Calculated properties

Crystal; Space group; Method; Result
Ti2Pt9Al; P4/mmm; DFT-r2SCAN; "interband contribution to ε_2 at 3 eV 28; interband contribution to ε_2 at 5 eV 7.0"
La3RhIrPtSn3; No. 174; DFT-r2SCAN; "interband contribution to ε_2 at 0.5 eV 31; interband contribution to ε_2 at 0.75 eV 15; interband contribution to ε_2 at 1 eV 13; interband contribution to ε_2 at 1.25 eV 21; interband contribution to ε_2 at 1.5 eV 26; interband contribution to ε_2 at 2 eV 20"
SrAu4Cd2 intermetallic; No. 139; DFT-r2SCAN; "interband contribution to ε_2 at 3 eV 6.6; interband contribution to ε_2 at 5 eV 3.9"
CaNiIrP2; I-4m2; DFT-r2SCAN; "interband contribution to ε_2 at 3 eV 12; interband contribution to ε_2 at 5 eV 6.9"
LaRuPdSi2; I-4m2; DFT-r2SCAN; "interband contribution to ε_2 at 3 eV 10; interband contribution to ε_2 at 5 eV 7.7"
Ca2RhZn intermetallic; No. 38; DFT-r2SCAN; "interband contribution to ε_2 at 3 eV 8.2; interband contribution to ε_2 at 5 eV 2.9"
MnPd4Ag3 intermetallic; No. 139; DFT-r2SCAN; "interband contribution to ε_2 at 3 eV 12; interband contribution to ε_2 at 5 eV 4.7"
Mg3Pt4Al intermetallic; No. 123; DFT-r2SCAN; "interband contribution to ε_2 at 3 eV 11; interband contribution to ε_2 at 5 eV 5.0"